Simulation summary

With r2SCAN+SOC, we obtain for Ba₃Se₇Th in Imm2 (remark: The undoped crystal's own electrons and holes change the coefficient by 10 μV/K or more up to 10¹⁹ per cm³ at 900 K, and the second set's often at heavier doping and lower temperature too. Those values hang on the gap, and on giving electrons and holes the same relaxation time. r2SCAN usually makes a gap too narrow. HSE06 gives these bands a gap of 1.72 eV) a 600 K conductivity-to-relaxation-time ratio (undoped) of 0.00022 ×10¹⁸ per Ω m s and a 900 K conductivity-to-relaxation-time ratio (undoped) of 0.017 ×10¹⁸ per Ω m s.
With r2SCAN, we obtain for copper(III) fluoride (CuF₃) in R-3c (at 300 K) a phonon thermal conductivity (κ_ph) of 15 W/mK, a κ_L (isotopically pure) of 15 W/mK, a lattice thermal conductivity of a polycrystal with 100 nm grains of 11 W/mK, a phonon thermal diffusivity of 5.0 mm²/s, an isochoric heat capacity Cv of 3.06 MJ/(m³ K) and a heat-capacity-weighted phonon–phonon linewidth in per cent of frequency of 1.3.
With r2SCAN+rVV10 and r2SCAN, we obtain for LaGaSe2 in Pm a most intense Raman peak of 136 cm-1, an integrated intensity of the strongest Raman line as a percentage of the total of 36, an absolute Raman scattering efficiency of the strongest line of 11000 ×10⁻⁹ per cm per sr, a Raman efficiency (total) of 31000 ×10⁻⁹ per cm per sr and an average electronic dielectric constant of 11.68.
Calculations on LAMOX (La₂Mo₂O₉) in P1 with r2SCAN (remark: signs depend on the cell's orientation) yield a piezo constant e21 of 0.50 C/m², a piezo constant e22 of -0.34 C/m², a piezo constant e23 of 0.16 C/m², a piezo constant e24 of 0.37 C/m², a piezo constant e25 of -0.06 C/m² and a piezo constant e26 of -0.39 C/m².
Calculations on electrons in Sr6YGa(BO3)6 in R-3 with HSE06+SOC yield a peak thermoelectric power factor per relaxation time at 300 K of 2.9 ×10¹⁰ W/(m K² s), a peak thermoelectric power factor per relaxation time at 600 K of 8.0 ×10¹⁰ W/(m K² s) and a peak thermoelectric power factor per relaxation time at 900 K of 14 ×10¹⁰ W/(m K² s).
With r2SCAN+SOC, we obtain for electrons in Li2AuTl in F-43m (remark: The undoped crystal's own electrons and holes change the coefficient by 10 μV/K or more up to 10²¹ per cm³ at 300 K, up to 10²¹ at 600 K and up to 10²¹ at 900 K, and the second set's often at heavier doping and lower temperature too. Those values hang on the overlap, and on giving electrons and holes the same relaxation time. r2SCAN can close a real gap. HSE06 gives these bands no gap) a peak thermoelectric power factor per relaxation time at 300 K of 0.016 ×10¹⁰ W/(m K² s), a peak thermoelectric power factor per relaxation time at 600 K of 0.067 ×10¹⁰ W/(m K² s) and a peak thermoelectric power factor per relaxation time at 900 K of 0.16 ×10¹⁰ W/(m K² s).
With r2SCAN+rVV10, we obtain for Ba₂S₅SnZn in Cmc2₁ (at 300 K) a phonon thermal conductivity along the a axis of 2.3 W/mK, a lattice contribution to the b-axis thermal conductivity of 0.95 W/mK and a phonon thermal conductivity parallel to c of 1.3 W/mK.
With HSE06, we obtain for the W 4f7/2 level in yttrium oxytungstate (Y₂WO₆) in P2/c a VBM-referenced binding energy (BE) of 32.45 eV.
Calculations on O₇Si₂TiY in C2 with r2SCAN+U and HSE06 (remark: signs depend on the cell's orientation) yield a piezo constant e14 of 0.35 C/m², a piezo constant e16 of 0.22 C/m², a piezo constant e21 of -0.34 C/m², a piezo constant e22 of -0.34 C/m², a piezo constant e23 of -0.38 C/m² and a piezo constant e25 of 0.30 C/m².
With HSE06+SOC, we obtain for hole carriers in Sc₂Se₂Te in Immm a 900 K Seebeck coefficient when doped to 1e+18 carriers per cubic centimeter of 527 μV K⁻¹, a 900 K Seebeck coefficient when doped to 1e+19 carriers per cubic centimeter of 337 μV K⁻¹, a 900 K Seebeck coefficient when doped to 1e+20 carriers per cubic centimeter of 184 μV K⁻¹ and a 900 K Seebeck coefficient when doped to 1e+21 carriers per cubic centimeter of 95 μV K⁻¹.
Calculations on conduction electrons in Ga₂Mg₂S₅ in P-3m1 with r2SCAN+SOC yield a peak thermoelectric power factor per relaxation time at 300 K for a thermopower magnitude of 100 μV/K or more of 2.2 ×10¹⁰ W/(m K² s) and a peak thermoelectric power factor per relaxation time at 600 K for a thermopower magnitude of 100 μV/K or more of 7.1 ×10¹⁰ W/(m K² s).
Calculations on MnS₂Se₂V₂ in C2/m (at 300 K) with r2SCAN yield a κ-weighted median phonon group velocity for transport along the least conductive direction of 1.9 km/s and a τ_median of heat carriers along the axis of smallest κ of 9.7 ps.
With r2SCAN, we obtain for BiO₃Zn in R3 a Fröhlich coupling constant α for electrons of 2.08, an electron polaron binding energy of 115 meV, an electron polaron effective mass of 1.8 m_0, an α_h of 3.22, a hole-polaron binding energy E_b of 181 meV and a m_pol (holes) of 6.3 m_0.
With HSE06, we obtain for palladium(II) fluoride (PdF₂) in P2₁/c a high-frequency dielectric constant ε_∞ of 3.37, a refractive index of 1.84, a linear birefringence of 0.379, an optical reflectivity at photon energies below E_g of 0.087 and a high-frequency polarizability α_∞ of 4.24 Å³ per formula unit.
With HSE06+SOC, we obtain for hole carriers in GeP₄SnZn₂ in I-4 a 600 K Seebeck coefficient when doped to 1e+18 carriers per cubic centimeter of 619 μV K⁻¹, a 600 K Seebeck coefficient when doped to 1e+19 carriers per cubic centimeter of 422 μV K⁻¹, a 600 K Seebeck coefficient when doped to 1e+20 carriers per cubic centimeter of 233 μV K⁻¹ and a 600 K Seebeck coefficient when doped to 1e+21 carriers per cubic centimeter of 81 μV K⁻¹.
Calculations on BaCaMgPSb in Cmc2₁ (at 600 K) with r2SCAN+rVV10 yield a median heat-carrier MFP of 16 nm, a κ-weighted median phonon speed of 2.1 km/s and a median relaxation time of heat-carrying phonons of 7.0 ps.